DFT results

Within DFT-LDA, YScN2 (space group R-3m) is found to have a formation energy from the elements of -2.16 eV atom⁻¹.